With DFT-HSE06, we obtain for Al2Ge2O7 (C2/c) a magnetization M of 0.00 μB per atom.
With DFT-r2SCAN, we obtain for trigonal Ir2 Mg1 O6 (P-31m, trigonal) a modulus of rigidity (G) of 64 GPa and a Young's modulus of 165 GPa.
Calculations on orthorhombic Fe1 Mn2 Sn3 (Cmmm, orthorhombic) with DFT-r2SCAN yield a lowest E_f (antisite pair) of 0.11 eV.
With DFT-r2SCAN, we obtain for the (001) surface of Cu4Ag3 (I4/mmm) a surface formation energy of 1.01 J/m^2.
With DFT-r2SCAN, we obtain for the (110) surface of L10 MnPd a surface formation energy of 1.76 J/m^2.
Calculations on the (0001) surface of hexagonal Al1 C2 Sn1 Zr4 (P-6m2, hexagonal) with DFT-r2SCAN yield a surface formation energy of 2.01 J/m^2.
With r²SCAN+rVV10, we obtain for triclinic C6H18B10O2 (P-1, triclinic) a modulus of rigidity (G) of 7 GPa and a Young's modulus of 17 GPa.
Calculations on tetragonal Ga1 Ni4 Pt4 (I4/mmm, tetragonal) with DFT-r2SCAN yield a bulk modulus B0 of 227 GPa.
With rev-vdW-DF2, we obtain for the (401) surface of ScTeSe4 (C2/m) a surface formation energy of 0.21 J/m^2.
With DFT-r2SCAN, we obtain for orthorhombic Ce3 Cu1 Si2 (Pnma, orthorhombic) (remark: the magnetic order is undecided) a maximum on-site magnetic moment of 0.91 μB, a magnetic polarization J of 0.14 T and a magnitude of the spin polarisation of the Fermi-level density of states of 47 %.
Calculations on the (10-1) surface of monoclinic niobium diphosphide (NbP2) (C2/m, monoclinic) with DFT-r2SCAN yield a surface formation energy of 1.23 J/m^2.
Calculations on tetragonal In2 S4 Te1 (I4/m, tetragonal) with r²SCAN+rVV10 yield a hole effective mass in the lightest direction of 2.25 m_0, a hole effective mass in the heaviest direction of 2.77 m_0, an abs(Ev↑ − Ev↓) of 0.00 eV and a VB1–VB2 splitting at the VBM of 0.42 eV.
With rev-vdW-DF2, we obtain for hexagonal Bi2Ge2Te5 (P-3m1) a cell volume per atom of 31.2 Å³ per atom.
Calculations on the (001) surface of tetragonal Ca1 F4 S2 Y2 (I4/mmm, tetragonal) with DFT-r2SCAN yield a VBM depth below vacuum of 6.93 eV.
Calculations on the (331) surface of Heusler Co2ZrSn with DFT-r2SCAN yield a work function of 3.67 eV.
Calculations on hexagonal C1 Ga1 Hf1 Nb1 (P6_3mc, hexagonal) with DFT-r2SCAN yield a mass per unit volume of 9.63 g/cm^3, an energy above the lowest-energy combination of other phases of 17 meV per atom, a cohesive energy Ec of 6.55 eV/atom and a total density of states (TDOS) at EF of 0.26 per eV per atom.